formula  symmetry  system  functional  average nearest-neighbor distance around Rh (CN = 8) [Å]
Y2NiRh  Pmma  1 + 1 superlattice  r2SCAN  2.799